First-principles data

1. GeSb2S4 (#160), ε_biaxial = -0.8%, strain plane (0001): r2SCAN+rVV10 theoretical energy of the lowest unoccupied state relative to the highest occupied state 0.197 eV
2. γ-Y2Si2O7, Sb_Si defect, 1 in every 8 substituted: SCAN0 theoretical energy of the lowest unoccupied state relative to the highest occupied state 3.099 eV, net spin magnetisation per cell 1 μ_B, largest atomic spin magnetic moment 0.329 μ_B
3. Ag2CdSiSSe3 (#8), Sb_Cd defect, 1 in every 4 substituted: r2SCAN theoretical energy of the lowest unoccupied state relative to the highest occupied state 0.000 eV
4. Al7P2AsSb4 (#160), Si_Sb defect (site 1 of 4), 1 in every 16 substituted: HSE06 theoretical energy of the lowest unoccupied state relative to the highest occupied state 0.000 eV
5. Sn2SiGe3 (P1), neutral Si vacancy (next to 2 Ge and 2 Sn), 24-atom cell: PBEsol theoretical energy of the lowest unoccupied state relative to the highest occupied state 0.000 eV
6. SrMg5Bi4 (#164), Mg_Sr^{0} defect, simulation box of 40 atoms: LDA theoretical energy of the lowest unoccupied state relative to the highest occupied state 0.069 eV
7. GaAl6As7 (I-4m2), neutral H interstitial, 28-atom cell: r2SCAN+rVV10 theoretical energy of the lowest unoccupied state relative to the highest occupied state 0.000 eV
8. In4P2AsSb (#8), Se_As defect (site 2 of 2), 1 in every 6 substituted: PBEsol theoretical energy of the lowest unoccupied state relative to the highest occupied state 0.000 eV